Computed values

cesium cerium gold telluride (CsCeAuTe3) (space group No. 63) was studied in r2SCAN+rVV10, where its electron mass (along a) equals 15 m_e.

AuAsAt (space group No. 2) was studied in r2SCAN+rVV10, where its electron mass (at 17° from [1−1−1]) equals 0.19 m_e, its electron mass (at 28° from a) equals 0.77 m_e and its electron mass (at 25° from the normal to the ac plane) equals 1.9 m_e.

Within r2SCAN+U, Ni2(SeO3)F2 (space group No. 62) is found to have an electron mass (along b) of 1.7 m_e, an electron mass (along a) of 1.8 m_e and an electron mass (along c) of 2.3 m_e.

Mg3PN (space group P21/m) was studied in r2SCAN, where its electron mass (at 20° from the normal to the bc plane) equals 0.21 m_e, its electron mass (along b) equals 0.30 m_e and its electron mass (at 20° from c) equals 0.36 m_e.

Within r2SCAN, sodium uranium sulfide (Na3US4) (space group No. 65) is found to have an electron mass (along c) of 14 m_e, an electron mass (along a) of 20 m_e and an electron mass (along b) of 29 m_e.

As measured, Ag2S (P21/c) has an electron mass of 0.2 m_e (300 K). As measured, Ag2S (β) has an electron mass of 0.23 m_e. Ag2S (space group P4/nmm) was studied in r2SCAN, where its electron mass (in the ab plane) equals 0.15 m_e and its electron mass (along c) equals 0.89 m_e.

Within r2SCAN, AcPuN3 (space group C2/m) is found to have an electron mass (at 4° from c) of 2.6 m_e, an electron mass (along b) of 5.4 m_e and an electron mass (at 4° from the normal to the bc plane) of 5.5 m_e.

rubidium strontium chloride (Rb4SrCl6) (space group No. 167) was studied in r2SCAN+rVV10, where its electron mass (in the ab plane) equals 0.45 m_e and its electron mass (along c) equals 0.43 m_e.

sodium chromium uranium oxide (Na4Cr3UO14) (space group No. 2) was studied in r2SCAN, where its electron mass (along [10−1]) equals 21 m_e.

Within r2SCAN+U+rVV10, cesium strontium chromium chloride (CsSrCrCl6) (space group No. 149) is found to have an electron mass (in the ab plane) of 19 m_e and an electron mass (along c) of 13 m_e.

sodium strontium bromide (Na2SrBr4) (space group No. 74) was studied in r2SCAN+rVV10, where its electron mass (along b) equals 0.36 m_e, its electron mass (along c) equals 0.38 m_e and its electron mass (along a) equals 0.38 m_e.

Within r2SCAN, calcium oxide (CaO2) (space group No. 15) is found to have an electron mass (at 26° from c) of 0.69 m_e, an electron mass (along b) of 3.0 m_e and an electron mass (at 26° from the normal to the bc plane) of 8.7 m_e.